Calculated properties

orthorhombic intermetallic CeZn3 (No. 62), dilute Cu impurity
functional: DFT (r2SCAN)
remark: it replaces Zn; with a chemical potential of -0.3 eV for the replaced atom
E_sol relative to the pure solute element: -0.06 eV

monoclinic intermetallic Mn2Co2Al7 (No. 12), dilute S impurity
functional: DFT (r2SCAN)
remark: it replaces Al; with a chemical potential of -0.24 eV for the replaced atom
E_sol relative to the pure solute element: -0.57 eV

MnFeGe (P-3m1), dilute B solute on Ge's site
functional: DFT (r2SCAN)
remark: with a chemical potential of -0.2 eV for the replaced atom
E_sol relative to the pure solute element: 0.44 eV

tetragonal Nb3Si (niobium silicide) (No. 82), dilute As impurity
functional: DFT (r2SCAN)
remark: it replaces Si; with a chemical potential of -1.97 eV for the replaced atom
E_sol relative to the pure solute element: -2.24 eV

hexagonal Ta5N6 (tantalum nitride) (No. 193), dilute oxygen substitutional on nitrogen
functional: DFT (r2SCAN)
remark: with a chemical potential of -1.02 eV for the replaced atom
E_sol relative to the pure solute element: -2.28 eV

tetragonal ZrCuSiAs (No. 129), dilute Sb impurity
functional: DFT (r2SCAN)
remark: it replaces Si; with a chemical potential of 0.0 eV for the replaced atom
E_sol relative to the pure solute element: 0.70 eV

hexagonal YSi2, dilute P impurity
functional: DFT (r2SCAN)
remark: it replaces Si; with a chemical potential of 0.0 eV for the replaced atom
E_sol relative to the pure solute element: -0.35 eV

Nb2B3 (Cmcm), dilute Cu solute
functional: DFT (r2SCAN)
remark: it replaces B; with a chemical potential of -0.56 eV for the replaced atom
E_sol relative to the pure solute element: 1.09 eV

cubic Tb4Sb3 (terbium antimonide) (No. 220), dilute Mg impurity
functional: r²SCAN+rVV10
remark: it replaces Sb; with a chemical potential of -2.51 eV for the replaced atom
E_sol relative to the pure solute element: 0.82 eV

hexagonal intermetallic SrCo2Al9 (No. 191), dilute Ni impurity
functional: DFT (r2SCAN)
remark: it replaces Co; with a chemical potential of -1.75 eV for the replaced atom
E_sol relative to the pure solute element: -1.87 eV

AlB2-type MgB2, dilute Ir impurity
functional: DFT (r2SCAN)
remark: it replaces Mg; with a chemical potential of -0.22 eV for the replaced atom
E_sol relative to the pure solute element: -0.58 eV

tetragonal Mg2CoRh5B2 (magnesium cobalt rhodium boride) (No. 127), dilute Si impurity
functional: DFT (r2SCAN)
remark: it replaces Co; with a chemical potential of -0.5 eV for the replaced atom
E_sol relative to the pure solute element: -3.07 eV

hexagonal intermetallic YMg2Cu9 (No. 194), dilute Sn impurity
functional: DFT (r2SCAN)
remark: it replaces Mg; with a chemical potential of -0.43 eV for the replaced atom
E_sol relative to the pure solute element: -0.32 eV

Cu6Sn5 (C2/c), dilute Sr solute
functional: DFT (r2SCAN)
remark: it replaces Sn; with a chemical potential of 0.0 eV for the replaced atom
E_sol relative to the pure solute element: -0.27 eV

cubic intermetallic Fe5Al8 (No. 217), dilute Sn impurity
functional: DFT (r2SCAN)
remark: it replaces Al; with a chemical potential of -0.25 eV for the replaced atom
E_sol relative to the pure solute element: 1.28 eV

cubic In8SbAs7 (No. 216), dilute Cu impurity
functional: r²SCAN+rVV10
remark: it replaces In; with a chemical potential of -0.4 eV for the replaced atom
E_sol relative to the pure solute element: 1.29 eV

hexagonal close-packed Ti, dilute V impurity
functional: DFT (r2SCAN)
remark: it replaces Ti
E_sol relative to the pure solute element: 0.44 eV
enthalpy of solution at saturation: 0.44 eV
volume difference relative to the pure host: -2.2 Å³ per solute atom
impurity moment μ_imp: 1.8 μB

KSbO3-type La3Ir3O11, dilute Cu impurity
functional: DFT (r2SCAN)
remark: it replaces Ir; with a chemical potential of -0.71 eV for the replaced atom
E_sol relative to the pure solute element: 0.39 eV

alpha-Ta5Si3, dilute Sb impurity
functional: DFT (r2SCAN)
remark: it replaces Si; with a chemical potential of -1.54 eV for the replaced atom
E_sol relative to the pure solute element: 0.26 eV

cubic intermetallic ScAg2Al (No. 225), dilute Ba impurity
functional: DFT (r2SCAN)
remark: it replaces Sc; with a chemical potential of -1.0 eV for the replaced atom
E_sol relative to the pure solute element: 1.43 eV

tetragonal intermetallic FeNi3 (No. 139), dilute Si impurity
functional: DFT (r2SCAN)
remark: it replaces Fe; with a chemical potential of -0.24 eV for the replaced atom
E_sol relative to the pure solute element: -1.13 eV

cubic Zr3V3C (zirconium vanadium carbide) (No. 227), dilute oxygen substitutional on carbon
functional: DFT (r2SCAN)
remark: with a chemical potential of -2.22 eV for the replaced atom
E_sol relative to the pure solute element: -6.81 eV

EuOI (P4/nmm), dilute Si solute
functional: r²SCAN+rVV10
remark: it replaces Eu; with a chemical potential of -5.3 eV for the replaced atom
E_sol relative to the pure solute element: -3.87 eV

tetragonal intermetallic Ca2Pd5Cu2In (No. 127), dilute Mn impurity
functional: DFT (r2SCAN)
remark: it replaces In; with a chemical potential of -0.93 eV for the replaced atom
E_sol relative to the pure solute element: 0.00 eV